Calculated properties

clean (110) surface of tungsten, reaction [C2H3O2]* + HfCp(NMe2)3 → NMe2* + [C2H3O2]Hf(C5H5)(NMe2)2* (HfCp(NMe2)3 = (cyclopentadienyl)tris(dimethylamido)hafnium) at a full inhibitor layer of acetic acid (bound by AcOH → C2H3O2* + ½ H2; 7.4 per nm²), 1.48 nm² slab cell, gas phase at 10 Pa; transition-state theory on optB88-vdW//r²SCAN+rVV10 (remark: not checked against measurements; from a constrained structure, not a true saddle; the final products' energy is unknown; with estimated vibrations); log10 of the net turnover frequency in s⁻¹ at 150 °C, neglecting competing reactions: -95.5; log10 of the net turnover frequency in s⁻¹ at 250 °C, neglecting competing reactions: -78.6; log10 of the net turnover frequency in s⁻¹ at 350 °C, neglecting competing reactions: -67.1
α-cristobalite SiO2(101) with 4.9 single silanols per nm², reaction O-H* + SiMe3(NC4H8) → O-SiMe3* + pyrrolidine (first ligand exchange), 1.63 nm² cell; ωB97M-V//r²SCAN+rVV10 with a CCSD(T) cluster correction (remark: r2SCAN+rVV10 missed its lab check on barriers; a higher saddle may lie on the way; a lower path may exist); barrier height referenced to the adsorbed state: 0.45 eV; E_TS relative to separated reactants: -0.59 eV
clean Si(001)-2×1 having a lone tin atom in the subsurface position just under the site, reaction GeH4(g) → GeH3* + H* (dissociative adsorption) at the two atoms of one dimer (bare Si and bare Si), in-plane supercell area 2.36 nm²; HSE06-D3(BJ)//r²SCAN+rVV10 (remark: not checked against measurements); adsorption energy before reaction (negative if bound): -0.49 eV; reaction energy from separated reactants to product: -2.44 eV
hydrogenated amorphous silicon carbon nitride (SiCN:H) with 21 at.% H (model composition Si46N32C26H28), one Ar atom, most stable site in a single supercell, center 2.08 Å from the nearest unperturbed host atom, shortest guest–host distance d(Ar–H) = 2.59 Å; PBE0-D3(BJ) on r²SCAN+rVV10 geometries (remark: not checked against measurements; the glass is a bond-switching model; bonds of the glass change); solution energy (relative to the free gas, negative if bound): -0.12 eV
m-ZrO2, substitutional La on the Zr site (La_Zr), charge +1, spin 1, about C1 symmetry, nucleus: La with 7 O at 2.32 to 2.42 Å, part of the defect, 2.35 Å from the atom with the most spin; DD-PBE0 on HSE06 geometries (remark: a lower, rearranged state exists; the isotropic part lacks core polarization); ¹³⁹La Fermi contact hyperfine coupling: 87.0 MHz; anisotropic HF constant b of ¹³⁹La (defined by A∥ = a + 2b): -16.2 MHz
clean GaAs (110), reaction Zn(CH3)2(g) → ZnCH3* + CH3* (dissociative adsorption; ZnCH3 goes to the As atom and CH3 to the Ga atom) at two bonded surface atoms (bare Ga and bare As), in-plane supercell area 1.35 nm²; ωB97M-V//r²SCAN+rVV10 (remark: r2SCAN+rVV10 missed its lab check on barriers; a barrierless path may exist; a lower path may exist); barrier height referenced to the adsorbed state: 0.02 eV; E_TS relative to separated reactants: -0.48 eV; energy barrier of the reverse step: 0.94 eV; overall energy barrier (largest rise from any state to a later one): 0.02 eV
amorphous InGaZnO4, O atom (bonded to 2 In, 1 Ga and 1 Zn; 2.58 Å from the defect) at an O vacancy (charge +2; the missing O was bonded to 1 In, 2 Ga and 1 Zn; nearest metals Ga at 2.3 Å, In at 2.4 Å, Ga at 2.5 Å, Ga at 2.8 Å and Zn at 2.9 Å); r²SCAN (remark: not checked against measurements; a learned potential made the glass; without the cell's charged background, about 0.2 eV higher per unit of positive charge; with the core hole its sign may differ); O 1s binding energy shift without final-state effects, relative to the O average in the defect-free film: 0.55 eV; initial-state contribution to the O 1s binding energy shift, referenced to the same atom with no defect present: 0.75 eV
pristine cobalt (0001) substrate, surface Co atom (bonded to 9 Co, and to O and Mo of the adsorbate; 0.1 Å below the adsorbate-free surface's top heavy atom) beside the adsorbed product of the step MoO2Cl* → MoO2* + Cl* (earlier: MoO2Cl2 dissociates at its bond to Cl), at a coverage of 1.19/nm²; r²SCAN ΔSCF on r²SCAN+rVV10 geometries (remark: its lab check passed, but had no case like this; the product may have lower forms; about the mean of a spin-split line); Co 2p3/2 chemical shift referenced to the substrate's own Co 2p3/2 line: -0.01 eV; initial-state Co 2p3/2 chemical shift referenced to the substrate signal: -0.02 eV; final-state (screening) contribution to the Co 2p3/2 binding energy shift from the substrate line: 0.01 eV
solid Ti2(C6H15NSi)2(NMe2)4 (C6H15NSi has SMILES CC[Si]([N-2])(CC)CC), molecular solid crystallizing in P21/c, primitive cell containing 2 formula units; r²SCAN+rVV10//rev-vdW-DF2 (remark: the same calculation in rev-vdW-DF2 missed its lab check on differences between like compounds; melting and decomposition are ignored); log10 of the vapor pressure in Pa at 25 °C: -9.2; log10 of the vapor pressure in Pa at 200 °C: 0.5; log10 of the vapor pressure in Pa at 250 °C: 2.1; log10 of the vapor pressure in Pa at 300 °C: 3.3; sublimation temperature at 1 Torr vapor pressure: 525 K
two-atom system of uncharged Cr and Co in free space, ΔE = E_pair − ΣE_atom, lowest electronic state identified; scalar-relativistic r²SCAN (remark: not checked against measurements); interatomic potential energy U(r) at r = 0.2 Å: 11785.8 eV; interatomic potential energy U(r) at r = 0.25 Å: 7142.1 eV; interatomic potential energy U(r) at r = 0.3 Å: 4581.0 eV; interatomic potential energy U(r) at r = 0.35 Å: 3102.2 eV; interatomic potential energy U(r) at r = 0.4 Å: 2198.4 eV; interatomic potential energy U(r) at r = 0.45 Å: 1570.2 eV
clean (110) surface of molybdenum, reaction [C4H9S]* + AlEt3 → Et* + [C4H9S]AlEt2 (AlEt3 = triethylaluminium) at a full inhibitor layer of butanethiol (bound by BuSH → C4H9S* + ½ H2; 5.9 per nm²), less one molecule per cell,, in-plane cell area 1.54 nm²; optB88-vdW//r²SCAN+rVV10 (remark: not checked against measurements); E(adsorbed products) − E(separated reactants): 0.82 eV
alpha-Al2O3 (space group R-3c), C on Al's site, charge +1, C relaxed off the site; r²SCAN; on-site IFC of C (softest axis): 22.2 eV/Å²; on-site force constant of C along the intermediate principal axis: 67.9 eV/Å²; on-site IFC of C (stiffest axis): 67.9 eV/Å²